Calculated properties

r²SCAN+rVV10//rev-vdW-DF2 predicts that the reaction Al(CH3)3I* → Al(CH3)3* + I* on Al/Cu-terminated η2-CuAl(001) (axes b < c < a) (remark: this method puts whole depositions too far uphill) has a reaction energy (each species adsorbed separately) of -0.52 eV.
HISS predicts that the Si vacancy paired with P substituting for Si in α-quartz silica (N↑ − N↓ equivalent to 2 μB at q = +1 and 1 μB at q = 0) (remark: one vibration describes it poorly; from an extrapolated curve; such barriers missed their lab check, and real ones can be far lower) has a classical capture barrier from the configuration-coordinate curves (hole capture at charge 0) of 0.10 eV.
HSE06 on r²SCAN geometries gives substitutional C on the Ga site at the As core of the Lomer edge dislocation in cubic gallium arsenide in F-43m (Burgers vector 1/2⟨110⟩, line along ⟨110⟩, glide plane (001), core structure: 5/7 ring, one defect per 16.0 Å of line) (remark: not checked against measurements; the crystal between the cell's cores is strongly sheared) a most stable charge state (at the core, Fermi level 47% of the way up the gap) of 1 e, a most stable charge state (in the bulk, Fermi level 47% of the way up the gap) of 1 e, a transition level above the bulk valence band (+1/0, in the bulk) of 1.20 eV and a transition level above the bulk valence band (0/-1, in the bulk) of 1.21 eV.
harmonic transition-state theory on optB88-vdW//rev-vdW-DF2 predicts that MoOBr2* → MoBr2* + O* on the Mo/Si-terminated (110) surface of tetragonal MoSi2 (remark: the same calculation in rev-vdW-DF2 missed its lab check on barriers) has a log10 of the forward rate constant in s⁻¹ (200 °C) of 3.3, a log10 of the forward rate constant in s⁻¹ (300 °C) of 5.1, a log10 of the forward rate constant in s⁻¹ (400 °C) of 6.3 and a log10 of the backward rate constant in s⁻¹ (300 °C, per site at unit coverages) of 7.7.
r²SCAN+rVV10 predicts that the etch step *W + *OH + HBr(g) → *W-Br + H2O(g) (HBr turning OH into H2O; once the site has reacted with 1 HBr) on adsorbate-free m-WO3(001) (cell area 1.08 nm²) (remark: not checked against measurements; no saddle was found) has an activation barrier (from the start of the path) of 0.00 eV.
PBEsol on r²SCAN+rVV10 geometries gives anatase TiO2 with 1 Sc for Ti and 1 interstitial Li in 16 formula units (lowest arrangement found, stress-free, space group Pmm2, the ideal anatase cell's axes a ≤ b) (remark: not checked against measurements) a mean Born effective charge of Sc along a of 4.51 e, a mean Born effective charge of Sc along b of 4.50 e, a mean Born effective charge of Sc along c of 4.10 e, a mean Born effective charge of Ti along a of 6.48 e, a mean Born effective charge of Ti along b of 6.43 e and a mean Born effective charge of Ti along c of 5.64 e.
DFT-r2SCAN predicts that an O atom (neighbours Ga at 1.87 Å (which has 4 O), In at 2.11 Å (5 O), In at 2.22 Å (5 O); 2.62 Å from the defect) at an O vacancy holding one H (charge +1; as H on metal; the missing O was bonded to 1 In and 2 Ga; nearest metals Ga at 1.8 Å, Ga at 1.9 Å, In at 2.4 Å, Ga at 3.2 Å and Ga at 3.5 Å) in a-In–Ga–Zn–O with cation ratio In:Ga:Zn = 1:4:1 (remark: not checked against measurements; a learned potential made the glass; without the cell's charged background, about 0.2 eV higher per unit of positive charge; with the core hole its sign may differ) has an initial-state O 1s binding-energy shift (relative to its element's mean in the defect-free film) of 0.40 eV and an initial-state O 1s binding-energy shift (relative to the same atom without the defect) of 0.45 eV.
DFT-r2SCAN gives an extra Sb atom in amorphous sp²-bonded BN (charge 0, mean over cells' lowest sites) (remark: not checked against measurements; the glass is a bond-switching model; the guest binds to a flaw of the glass in some cells; the glass settled further in some cells) a solution energy (against bulk Sb) of 1.05 eV and a solution energy (against a free Sb atom) of -1.49 eV.
r²SCAN+rVV10 gives the etch step (*C)3Si• + FNO(g) → (*C)3SiF + NO(g) (the dangling bond taking F from FNO) on hydrogen-terminated 4H-SiC(0001) with one Si-H bond per top-layer Si atom (in-plane cell area of 0.98 nm²) (remark: on the hexagonally stacked one of this polytype's two terraces) a length of the new Si-F bond in the product of 1.61 Å.
DFT-HSE06 gives an O vacancy near the interface of Al2O3 on cation-terminated In0.5Ga0.5As(001) (1.0 Å into the amorphous Al2O3 from interface 1, the upper cation-terminated (001) face of In0.5Ga0.5As against Al2O3, total charge 0, reaction: the O vacancy + H2 → 2 H on its cations) (remark: one path at one site in one model; not checked against measurements) an energy of the initial state relative to the neutral site alone and H2 in the gas of 0.61 eV, an energy of the transition state relative to the neutral site alone and H2 in the gas of 0.99 eV and an energy of the final state relative to the neutral site alone and H2 in the gas of -0.71 eV.
DFT-r2SCAN gives an In atom (neighbours O at 2.02, 2.07, 2.22 and 2.22 Å; H at 1.74 Å; nearest metal Ga at 3.00 Å; 1.74 Å from the defect) at an O vacancy holding one H (charge -1; as H on metal; the missing O was bonded to 3 In; nearest metals In at 1.7 Å, In at 1.8 Å, In at 2.2 Å, Zn at 3.1 Å and In at 3.2 Å) in amorphous InGaZnO4 (a-InGaZnO4) (remark: such values missed their lab check, which had only other elements; a learned potential made the glass; it may ionize in a larger cell; metals trap two of the electrons, and in HSE06 such forms are almost never as stable as charge +1) a quadrupole coupling C_Q of ¹¹⁵In of -293 MHz and a field-gradient asymmetry η of 0.72.
DD-PBE0 on HSE06 geometries gives Pt substituting for Ga in hexagonal gallium nitride (charge +1, spin 1, about Cs symmetry, nucleus: Pt with 4 N at 1.99 to 2.11 Å, part of the defect and with the most spin) (remark: transition-metal guests' couplings missed their lab check; the ground state is unsure; much of the isotropic part may be the PAW potential's error; the orbital term is left out, and may be large) an isotropic ¹⁹⁵Pt hyperfine coupling a of -908 MHz.
DFT-PBEsol gives the (11-21)/[1-100] STGB of close-packed hexagonal Ti (0 K tensile test along the boundary normal without Poisson contraction, 36-site bicrystal, smallest width 5.1 Å, boundary separation 13 Å, cutoff energy 520 eV, strain referenced to the pristine bicrystal length, tensile positive) (remark: a lower structure of the boundary may exist; the cell's two boundaries interact) a normal stress (at 0% strain) of 0.0 GPa, a normal stress (at 3% strain) of 4.6 GPa, a normal stress (at 6% strain) of 8.3 GPa, a normal stress (at 9% strain) of 11.2 GPa, a normal stress (at 12% strain) of 13.4 GPa and a normal stress (at 15% strain) of 15.2 GPa.
DFT-r2SCAN predicts that Sn substituting for As in cubic indium arsenide in F-43m (+1 charge state with 2 unpaired e⁻) (remark: rough, as its electronic state depends on the k-points) has a displacement of Sn from the lattice site of 0.02 Å.
DFT-r2SCAN gives N at the Σ = 9 (114)[1-10] symmetric tilt grain boundary in bcc W (interstitial, 2.35 solute atoms/nm²) a shortest N-W distance of 2.05 Å, a Bader charge of the N solute of -1.55 e and an expansion normal to the boundary, relative to the clean one of 0.10 Å.
binary-encounter-Bethe (BEB) theory on G0W0 levels//ωB97X-D3(BJ) predicts that gaseous ZrCl2(OMe)2 (name: dichlorodimethoxozirconium) (remark: not checked against measurements) has a peak total electron-impact ionization cross section of 20.6 Å² and an electron energy at the peak of the ionization cross section of 76 eV.
DFT-HSE06 gives C substituting for O in wurtzite zinc oxide in P63mc (total magnetic moment 1 μB for q = +3 and 0 μB for q = +2, metastable configuration at q = +3) (remark: one charge is never the lowest (negative U); such energies were too low in their lab check) a vertical emission energy if radiative (electron capture at charge +3) of 0.57 eV, a vertical photoionization energy (electron release from charge +2) of 2.54 eV and a vertical photoionization energy (hole release from charge +3) of 1.97 eV.
rev-vdW-DF2 gives an ordered monolayer of the thiol C11H24S (R-SH → RS* + ½ H2, R = undecyl) on pristine (111) facet of Ni (coverage 4.81 molecules nm⁻², 1 per surface cell) (remark: this kind of calculation missed its lab check) a monolayer thickness (from the uncoated surface's top atom to the molecules', not counting H) of 13.6 Å.
r²SCAN+rVV10 predicts that one triplet O2 molecule in amorphous Sc2O3 (at one cell's bottleneck, centred 1.57 Å from the nearest atom of the undisturbed glass, closest contact O to Sc 2.22 Å, at the transition state) (remark: a learned potential made the glass; bonds of the glass change; the search can miss sites where the gas takes an electron or reacts; for the intact gas, which may also react with the glass; what the saddle joins is unconfirmed; the gas is partly an ion, which semilocal DFT favours; some of the gas's spin passes to the glass; a lower path may be missing; the top is approximate, as no saddle converged) has a Bader charge of the molecule of -0.71 e, a share of the free molecule's spin that stays on it of 0.59, a bond length in the molecule of 1.334 Å, a largest displacement of an atom of the glass of 1.11 Å and a strain energy of the glass of 2.33 eV.
r²SCAN+rVV10 + harmonic transition-state theory on rescaled rev-vdW-DF2 geometries and vibrations predicts that near-surface diffusion of atomic O into the Ru(10-10) slab (initial state: most stable subsurface site down to 2.15 Å, final state: most stable site 2.15–4.3 Å deep, moving atom: the most weakly adsorbed of 10 O per cell (14.4 nm⁻²), others remain adsorbed) (remark: not checked against measurements) has a log10 of the rate constant in s⁻¹ (200 °C) of -11.5, a log10 of the rate constant in s⁻¹ (300 °C) of -7.2 and a log10 of the rate constant in s⁻¹ (400 °C) of -4.2.
DFT-r2SCAN predicts that manganese interstitial in amorphous HfSiO4 (charge state +1, E_F at midgap, averaged over the lowest-energy site of each cell) (remark: not checked against measurements; a learned potential made the glass; charge or spin leaves the guest in some cells) has a solution energy (against bulk Mn) of 0.27 eV and a solution energy (against a free Mn atom) of -2.95 eV.
rev-vdW-DF2 predicts that the decomposition of the SiF adsorbate to F and Si adatoms on platinum (111) (remark: not checked against measurements) has a reaction energy (each species adsorbed separately) of 2.46 eV.
RPBE//rev-vdW-DF2 predicts that the reaction CH3CH2I* → CH2CH2I* + H* on Rh(111) precovered with 9.9 F per nm² (1.01 nm² cell) (remark: not checked against measurements) has a reaction energy (each species adsorbed separately) of 0.99 eV.
r²SCAN+rVV10 predicts that polar orthorhombic (Pca21) HfO2 with La on 6.25% of the cation sites, compensating vacancies on 1.56% of the O sites and uncompensated vacancies on 1.56% of the O sites (stress-free, one quasi-random Hf30La2O62 cell, uniform polarization reversal with oxygen crossing the cation planes, through Pbcm) (remark: an electronic state is unsure) has a volume per cation site (at the transition state) of 32.91 Å³.
BEEF-vdW on rev-vdW-DF2 geometries gives an ordered monolayer of the alcohol C18H38O (R-OH → RO* + ½ H2, R = octadecyl) on pristine (110) facet of Ta (coverage 3.72 molecules nm⁻², 2 per surface cell) (remark: this kind of calculation missed its lab check; such changes were mostly too negative) a change in work function on coating of -2.07 eV.
B3LYP-D4/C-PCM gives the aqueous cleavage of the Si-Si bond of SiH(OSiH3)2-SiH3 (a cluster model of silicon's native oxide) by acid hydrolysis with H3O⁺ (reactants plus 3 explicit H2O, etchant conc. 1 M, direct non-adduct route) (remark: this method missed its lab check; probably too high, as the hydronium must stay beside the bond) a Gibbs energy rise at 25 °C (between the two points that set ωB97M-V's barrier) of 174.1 kJ/mol.
rev-vdW-DF2 with spin-orbit coupling predicts that a bilayer of α-In2Se3-type Al2Se3 (fourfold side down) on α-In2Se3-type Al2Se3 (fourfold side up) in AcBbA BaAcB stacking (stacking written from the bottom layer up, anion sites capitalized) (remark: not checked against measurements) has a valence band maximum relative to the vacuum above (at Γ) of -6.571 eV, a share of the valence band maximum on layer 1 from the bottom of 50 %, a share of the valence band maximum on layer 2 from the bottom of 50 %, a conduction band minimum relative to the vacuum above (at M) of -5.119 eV, a share of the conduction band minimum on layer 1 from the bottom of 50 % and a share of the conduction band minimum on layer 2 from the bottom of 50 %.
HSE06 + one-dimensional multiphonon theory predicts that a Si interstitial paired with Sb at a substitutional site in silicon-I (total magnetic moment 0 μB for q = +3 and 1 μB for q = +2, metastable configuration at q = +2) (remark: the pair isn't bound at some charges; the carrier changes its orbital on the way; such values missed their lab check badly, and real capture can be far faster) has a direct multiphonon capture cross-section at 300 K (hole capture at charge +2) of 5.4e-18 cm², a direct multiphonon capture cross-section at 150 K (hole capture at charge +2) of 1.2e-18 cm², a direct multiphonon capture cross-section at 450 K (hole capture at charge +2) of 9.9e-18 cm², a direct multiphonon capture coefficient at 300 K (hole capture at charge +2) of 8.4e-11 cm³/s and an activation energy of the capture cross-section near 300 K (hole capture at charge +2) of 0.04 eV.
rev-vdW-DF2 predicts that Al(CH3)Cl2* → Al(CH3)Cl* + Cl* on Co(0001) (remark: further bonds break past the saddle) has a zero-point correction to the forward barrier of -0.01 eV.
DD-RSH-CAM gives Cl substituting for N in orthorhombic disilicon dinitride oxide in Cmc21 (remark: a charge may not be stable; the carriers may be the host's own) a lowest stable charge of -3 e.
r²SCAN-D4/SMD//B3LYP-D4 gives the breaking of the Si-N bond of the SiN_x model cluster Si(NH2)3-NHSi(OH)3 by the HF/H3O⁺ pair in water (reactants plus 3 explicit H2O, preformed etchant complex conc. 1 M, associative mechanism) (remark: this method missed its lab check; the change with temperature is unreliable; probably overstates the barrier, as another protonated group would leave first; ωB97M-V's Si-N barriers are far below those from measured etch rates) a log10 of the Eyring rate per bond in s⁻¹ (80 °C, 1 mol/L of preassociated etchant) of 6.1.
r²SCAN molecular dynamics predicts that one impact of a neutral 25 eV Ar atom on fluorinated monoclinic HfO2(-111), with 18.3 F per nm² (incident at 55° from the normal, on a line that passes 1.61 Å from F 1.2 Å above the top and 1.79 Å from F 0.3 Å above the top, slab at 0 K, depths below the host's highest atom, negative above it) (remark: one trajectory, not a mean) has a kinetic energy of the slab (at 1.2 fs) of 0.00 eV, a kinetic energy of the slab (at 7.1 fs) of 0.00 eV, a kinetic energy of the slab (at 13 fs) of 0.00 eV, a kinetic energy of the slab (at 18.9 fs) of 0.01 eV, a kinetic energy of the slab (at 24.9 fs) of 0.04 eV and a kinetic energy of the slab (at 30.8 fs) of 0.11 eV.